According to HSE06, BaSrLa2F10 in No. 139 has a volume of 15.1 Å³ per atom.